| Crystal | Space group | System | Method | Remark | Calculated band-gap energy [eV] |
|---|---|---|---|---|---|
| ordered PtSe0.5S0.5 | #123 | - | DFT-PBEsol | - | 0.00 |
| PbHgTe2 | #123 | - | WC | - | 0.00 |
| ZnMg4SeTe4 | #44 | - | DFT-r2SCAN | - | 2.36 |
| Mn6SiGeC2 | #121 | +2% (001) biaxial strain | DFT-PBEsol | doubtful | 0.00 |
| Au3Al | #71 | - | DFT-HSE06 | - | 0.00 |
| NbPt5Pd2 | I4/mmm | - | DFT-r2SCAN | - | 0.00 |
| YMn2SnSi | #107 | +2% [110] uniaxial strain, lateral dimensions fixed | DFT-r2SCAN | - | 0.00 |
| BaMnNiP2 | #119 | - | rMS-RPBEl | - | 0.00 |
| ZrB2C | #166 | cell parameters taken from UB2C | DFT-HSE06 | - | 0.00 |
| ordered Ta0.5Nb0.5C | #187 | 20 GPa | DFT-HSE06 | - | 0.00 |
| HfCo2NiSi5 | P3m1 | - | DFT-HSE06 | - | 0.00 |
| Sr2CaGa2P4 | #1 | uniaxially strained by +1% along [100] | DFT-HSE06 | - | 1.81 |
| SnGe3Se2Te2 | #6 | - | DFT (LDA) | - | 0.00 |
| ST12 germanium | - | +1% (001) biaxial strain | DFT-PBEsol | - | 0.25 |
| Na2MnSiSe4 | #81 | (100) plane strained biaxially by +1%, remaining dimensions unchanged | GW (G0W0 from r2SCAN) | - | 3.14 |
| K2SnSeTe | P21/m | +0.75% uniaxial strain along [010] | r2SCANh | - | 1.43 |
| Mg3Y3PtAuAl | #174 | - | DFT-HSE06 | - | 0.00 |
| Te2SeSO8 | #8 | - | GW (G0W0 from r2SCAN) | - | 4.66 |
| Pb3SnSe4 | C2/m | - | PBE0 | - | 0.95 |
| C6H3F3 | #15 | - | r2SCAN0 | - | 6.47 |
| C7H4BrNS | #4 | 3 GPa | evGW0@r2SCAN | - | 4.24 |
| In8Sb2AsP3 | Pm | - | PBEsol+D3(BJ) | - | 0.00 |
| Ta4IrCu3 | #47 | - | r2SCAN+rVV10 | - | 0.00 |
| Mg2HgZnS4 | I-42m | - | r2SCANh | - | 2.79 |